Compound, Case, Functional, Remark, Shortest bond from adsorbate C to surface Nb [Å]
acetylacetone enol adsorbed on a bare Nb(110) slab, "molecular adsorption, coverage 0.81 nm⁻²", rev-vdW-DF2, "at best metastable, as a reacted form is lower in r2SCAN+rVV10", 2.27